Simulation summary

1. a Si vacancy near the interface of SiO2 on Si(111), 7.8 Å into the Si from interface 2, at a site bonded to 4 Si: HSE06 (remark: one site in one model; this method missed its lab check) isotropic hyperfine coupling constant A_iso of the 29Si nucleus with the most spin density, charge state +1 -266.8 MHz
2. Si occupying one C site near the interface between (1-100)-oriented 4H-SiC and its SiO2 overlayer, on the 4H-SiC side, 5.6 Å from interface 1, site with 4 Si nearest neighbors: HSE06 (remark: one site in one model; this method missed its lab check) isotropic hyperfine coupling constant A_iso of the 29Si nucleus with the most spin density, charge state +1 -6.7 MHz